DFT results

Formula	Symmetry	Method	Remark	Result
Ru2WO6	P42/mnm	r²SCAN+U	-	maximum local magnetic moment 0.42 μB; magnetization 0.00 T; absolute DOS spin polarization at E_F 0.00 %; E(lowest non-FM order) − E(FM) -27 meV per magnetic atom
Co2O3 (cobalt(III) oxide)	I-4m2	r²SCAN+U+rVV10	-	maximum local magnetic moment 2.68 μB; magnetization 0.00 T; E(lowest non-FM order) − E(FM) -299 meV per magnetic atom
NiHf2O5	P-1	r²SCAN+U	-	maximum local magnetic moment 1.66 μB; magnetization 0.00 T; E(lowest non-FM order) − E(FM) -63 meV per magnetic atom
V3Se5	C2/m	r²SCAN+rVV10	the magnetic order is undecided	maximum local magnetic moment 1.87 μB; magnetization 0.36 T; absolute DOS spin polarization at E_F 96 %; E(lowest non-FM order) − E(FM) 1 meV per magnetic atom
Pt2Se	P21/m	r²SCAN+rVV10	the magnetic order is undecided	maximum local magnetic moment 0.24 μB; magnetization 0.03 T; absolute DOS spin polarization at E_F 6 %; E(lowest non-FM order) − E(FM) 0.0 meV per magnetic atom
Cu3RuO5	P21/c	r²SCAN	-	maximum local magnetic moment 0.91 μB; magnetization 0.00 T; E(lowest non-FM order) − E(FM) -69 meV per magnetic atom
Ba3BiIr2O9	C2/c	r²SCAN	-	maximum local magnetic moment 0.19 μB; magnetization 0.00 T; E(lowest non-FM order) − E(FM) -1 meV per magnetic atom
FeNb5O14	P-1	HSE06	the magnetic order is undecided	maximum local magnetic moment 3.72 μB; magnetization 0.00 T; E(lowest non-FM order) − E(FM) -213 meV per magnetic atom
PtHfIrO6	P312	r²SCAN	-	maximum local magnetic moment 0.42 μB; magnetization 0.00 T; absolute DOS spin polarization at E_F 0.00 %; E(lowest non-FM order) − E(FM) -11 meV per magnetic atom
Co2FeRuS5	Cm	r²SCAN+rVV10	-	maximum local magnetic moment 3.06 μB; magnetization 0.00 T; absolute DOS spin polarization at E_F 0.00 %; E(lowest non-FM order) − E(FM) -198 meV per magnetic atom
Gd3In5O12	P-3m1	r²SCAN	-	maximum local magnetic moment 6.86 μB; magnetization 0.00 T; E(lowest non-FM order) − E(FM) -4 meV per magnetic atom
Mn4As3	C2/m	r²SCAN	the magnetic order is undecided	maximum local magnetic moment 4.00 μB; magnetization 0.41 T; absolute DOS spin polarization at E_F 26 %; E(lowest non-FM order) − E(FM) -79 meV per magnetic atom
Gd2SnO5	C2/m	r²SCAN+rVV10	-	maximum local magnetic moment 6.87 μB; magnetization 0.00 T; E(lowest non-FM order) − E(FM) -3 meV per magnetic atom
Sc2TiSi	P42/n	r²SCAN	-	maximum local magnetic moment 1.06 μB; E(lowest non-FM order) − E(FM) -40 meV per magnetic atom
ZnCrTiSe3S	Imm2	r²SCAN+rVV10	-	maximum local magnetic moment 2.79 μB; magnetization 0.00 T; E(lowest non-FM order) − E(FM) -24 meV per magnetic atom
Ca2Cu3ZnMn2Se8	Cm	r²SCAN	-	maximum local magnetic moment 4.23 μB; magnetization 0.00 T; absolute DOS spin polarization at E_F 0.00 %; E(lowest non-FM order) − E(FM) -86.9 meV per magnetic atom
Fe2Ni	I4/mmm	r²SCAN	-	maximum local magnetic moment 2.91 μB; magnetization 2.13 T; absolute DOS spin polarization at E_F 60 %; E(lowest non-FM order) − E(FM) 76 meV per magnetic atom
Ir2WO7	Pc	r²SCAN+rVV10	the magnetic order is undecided	maximum local magnetic moment 0.16 μB; magnetization 0.02 T; absolute DOS spin polarization at E_F 3 %; E(lowest non-FM order) − E(FM) 0.0 meV per magnetic atom
Ba2Mn2Zn2As2Te3	I-4m2	HSE06	-	maximum local magnetic moment 4.27 μB; magnetization 0.00 T; E(lowest non-FM order) − E(FM) -298 meV per magnetic atom
Cu5MnO4	C2/m	r²SCAN+U	-	maximum local magnetic moment 3.36 μB; magnetization 0.00 T; E(lowest non-FM order) − E(FM) -30 meV per magnetic atom
CoSi(BO3)2	R-3	r²SCAN+U	the magnetic order is undecided	maximum local magnetic moment 2.66 μB; magnetization 0.42 T; E(lowest non-FM order) − E(FM) 0.0 meV per magnetic atom
Ti2W8Fe5	P42/mnm	PBEsol	-	maximum local magnetic moment 1.05 μB; magnetization 0.00 T; absolute DOS spin polarization at E_F 0.00 %; E(lowest non-FM order) − E(FM) -8 meV per magnetic atom
Sc3ZrN	P3m1	r²SCAN	the magnetic order is undecided	maximum local magnetic moment 0.38 μB; magnetization 0.00 T; absolute DOS spin polarization at E_F 0.00 %; E(lowest non-FM order) − E(FM) -3 meV per magnetic atom
FeInIrS5	P3m1	r²SCAN+rVV10	-	maximum local magnetic moment 2.78 μB; magnetization 0.00 T; absolute DOS spin polarization at E_F 0.00 %; E(lowest non-FM order) − E(FM) -126 meV per magnetic atom
ZnCrRhO4	Imma	r²SCAN+U	-	maximum local magnetic moment 2.44 μB; magnetization 0.00 T; E(lowest non-FM order) − E(FM) -10.2 meV per magnetic atom
Sc3MgSi	P4/nmm	r²SCAN	the magnetic order is undecided	maximum local magnetic moment 0.17 μB; magnetization 0.00 T; absolute DOS spin polarization at E_F 0.00 %; E(lowest non-FM order) − E(FM) -1 meV per magnetic atom
MgFeAg2	Pmma	r²SCAN	the magnetic order is undecided	maximum local magnetic moment 3.05 μB; magnetization 0.51 T; absolute DOS spin polarization at E_F 44 %; E(lowest non-FM order) − E(FM) 0.0 meV per magnetic atom
Ti4Fe3RuRh3Sn4	P-43m	r²SCAN	-	maximum local magnetic moment 2.42 μB; magnetization 0.07 T; absolute DOS spin polarization at E_F 8 %; E(lowest non-FM order) − E(FM) -96 meV per magnetic atom
Ca2TiSe4	P1	r²SCAN	the magnetic order is undecided	maximum local magnetic moment 0.30 μB; magnetization 0.01 T; absolute DOS spin polarization at E_F 5 %; E(lowest non-FM order) − E(FM) 0.0 meV per magnetic atom
CsNi3Ag5	P3	r²SCAN	the magnetic order is undecided	maximum local magnetic moment 0.90 μB; magnetization 0.12 T; absolute DOS spin polarization at E_F 40 %; E(lowest non-FM order) − E(FM) 0.0 meV per magnetic atom
Li5MgMn2N3S	Pc	r²SCAN	-	maximum local magnetic moment 3.58 μB; magnetization 0.00 T
CsBeVS3	Pnma	r²SCAN	the magnetic order is undecided	maximum local magnetic moment 1.72 μB; magnetization 0.17 T; E(lowest non-FM order) − E(FM) 0.0 meV per magnetic atom